Calculated properties

PET-OMAD-S (machine-learned potential) predicts that a (001)-oriented monoclinic ordered TiGe0.5Si1.5 surface (P2/c) (8.6 Å thin film) has an E_surf of 1.9 J/m^2.